When NbP (#109) (-3% biaxial strain in the (110) plane) is calculated with PET-OMat-S (machine-learned potential), the minimum optical phonon frequency ω_min at the Γ point (imaginary modes negative) is 182.6 cm-1.

We ran PBE on L10 NiCu (+1.5% biaxial strain in the (100) plane) and found that its minimum optical phonon frequency ω_min at the Γ point (imaginary modes negative) is 178.6 cm-1.